Computed values

Crystal	Symmetry	System	Theory	Closest V···V contact [Å]	Minimum V–W nearest-neighbor distance [Å]	Closest W···W contact [Å]
cubic W	Im3̄m	V randomly substituted for W, 6.0 per 100 lattice sites	PBEsol	2.69	2.67	2.67